Compound, System, Functional, Remark, Result
silicon dangling bond back-bonded to three oxygen atoms near the interface of SiO2 with Si0.75Ge0.25(001) coherently strained to Si, "3.6 Å into the amorphous SiO2 from interface 2, total charge 0, reaction: Si• + HCl → Si-Cl + H", r2SCAN+rVV10, "one path at one site in one model; the released atom ends up bonded, not free; an end point may not be fully relaxed; more than one step, with one saddle converged; not checked against measurements", apparent activation energy relative to the separated neutral dangling bond and gas-phase HCl -0.11 eV
undercoordinated Si atom with three C neighbours near the interface of 4H-SiC/SiO2 on the polar faces of the 4H-SiC, "0.8 Å into the 4H-SiC from interface 1, the Si face, (0001), of 4H-SiC against SiO2, total charge 0, reaction: Si• + HCl → Si-Cl + H", DFT (r2SCAN), "one path at one site in one model; the released atom ends up bonded, not free; not checked against measurements", "apparent activation energy relative to the separated neutral dangling bond and gas-phase HCl 1.96 eV; final-state energy, EFS, with the bare neutral dangling bond and HCl in the gas phase as the energy zero -0.47 eV; reaction energy from isolated reactants to isolated products 1.59 eV"
gallium dangling bond back-bonded to three nitrogen atoms near the interface of SiO2 on polar GaN faces, "0.7 Å into the GaN from interface 1, the Ga face, (0001), of GaN against SiO2, total charge 0, reaction: among the atoms of Ga• + HCl, a step that breaks O-H and forms Ga-Cl", HISS, one path at one site in one model; a more direct path may be much lower; an end point may not be fully relaxed; no saddle lies above both ends; not checked against measurements, apparent activation energy relative to the separated neutral dangling bond and gas-phase HCl 0.76 eV
silicon dangling bond back-bonded to three nitrogen atoms near the interface of Si3N4 on polar Al0.25Ga0.75N faces, "1.0 Å into the amorphous Si3N4 from interface 2, the N face, (000-1), of Al0.25Ga0.75N against Si3N4, total charge 0, reaction: among the atoms of Si• + HCl, a step that breaks N-Si and Si-H and forms N-H and Si-Cl", r2SCAN+rVV10, one path at one site in one model; a more direct path may be much lower; not checked against measurements, apparent activation energy relative to the separated neutral dangling bond and gas-phase HCl 0.79 eV
"an As dangling bond (backed by one As, one Ga and one In) near the interface of Al2O3 on As-terminated In0.5Ga0.5As(001)", "1.4 Å into the In0.5Ga0.5As from interface 2, the lower As-terminated (001) face of In0.5Ga0.5As against Al2O3, total charge 0, reaction: among the atoms of As• + HCl, a step that breaks As-H and forms As-H", r2SCAN+rVV10, one path at one site in one model; a more direct path may be much lower; not checked against measurements, apparent activation energy relative to the separated neutral dangling bond and gas-phase HCl 0.29 eV
a Si dangling bond (backed by two O and one Si) near the interface of SiO2 on Si(001) (model 2), "0.9 Å into the amorphous SiO2 from interface 1, total charge 0, reaction: Si• + HCl → Si-Cl + H", HISS, one path at one site in one model; a route with other bond changes is lower; not checked against measurements, apparent activation energy relative to the separated neutral dangling bond and gas-phase HCl 0.82 eV
O3≡Ge• dangling bond near the GeO2/Ge(001) interface, "3.7 Å into the amorphous GeO2 from interface 2, total charge 0, reaction: Ge• + HCl → Ge-Cl + H", hybrid DFT (HSE06), "one path at one site in one model; the released atom ends up bonded, not free; an end point may not be fully relaxed; more than one step, with one saddle converged; not checked against measurements", apparent activation energy relative to the separated neutral dangling bond and gas-phase HCl 1.38 eV